We ran BLYP on Ba2SeH2 [P-3m1] (at 8 GPa) and found that its calculated E_g (direct) is 2.139 eV.